DFT results

orthorhombic TlNbO$_2$F$_2$ (Amm2) / r²SCAN+rVV10 / magnetization M: 0.00 μB per atom
AlTaO4 (Pbcn) / HSE06 hybrid DFT / calculated smallest direct gap: 5.03 eV